Formula & System & Functional & Remark & Result \\
\hline
CF2 adsorbed on Si(100)-(2×1), with one Cl on each dimer atom & coverage 0.85 per nm², intact & RPA+rSE@PBEsol//r2SCAN+rVV10 & not checked against measurements; at best metastable, as a reacted form is lower in r2SCAN+rVV10 & E_slab+ads − E_slab − E_ads,free -0.13 eV \\
adsorbed CO on clean AlN(10-10) & coverage 1.08 per nm², intact & r2SCAN+rVV10 & not checked against measurements & E_slab+ads − E_slab − E_ads,free -0.91 eV \\
TaF5(ads) on clean Co(0001) & coverage 1.19 per nm², intact & r2SCAN+rVV10 & this method missed its lab check; counts from the monomer, though the vapour can be largely dimers & E_slab+ads − E_slab − E_ads,free -0.97 eV \\
N2H4 adsorbed on hydroxylated wurtzite ZnO(10-10), with 3.0 terminal OH, 3.0 bridging OH and 3.0 H2O per nm² & coverage 0.75 per nm², intact & rev-vdW-DF2//r2SCAN+rVV10 & not checked against measurements & E_slab+ads − E_slab − E_ads,free -0.71 eV \\
HfCl4/HfSi(210) (Si termination, lattice parameters b < c < a) & - & r2SCAN+rVV10//rev-vdW-DF2 & the same calculation in rev-vdW-DF2 missed its lab check & chemisorption or physisorption energy (negative if bound) -2.87 eV; formation energy relative to Hf(s), HCl(g) and H2(g) -8.73 eV \\
SiCl4 adsorbed on β-Si3N4(0001) with 6.0 Cl and 6.0 NH per nm² & coverage 0.67 per nm², intact & CCSD(T)-corrected RPA+rSE//r2SCAN+rVV10 & not checked against measurements & E_slab+ads − E_slab − E_ads,free -0.32 eV \\
adsorption of NH3 on fluorinated anatase TiO2(101) bearing 5.2 terminal and 5.2 bridging F per nm² & coverage 0.86 per nm², intact & RPBE-D3//r2SCAN+rVV10 & not checked against measurements & E_slab+ads − E_slab − E_ads,free -0.66 eV \\
BH3 adsorbed on Cl-precovered Ru(0001) with 5.9 Cl atoms per nm² & 1.02 nm² cell & optB88-vdW//rev-vdW-DF2 & the same calculation in rev-vdW-DF2 missed its lab check on clean surfaces & chemisorption or physisorption energy (negative if bound) -2.05 eV; weakening of adsorption relative to the clean surface (positive if weaker) 0.71 eV \\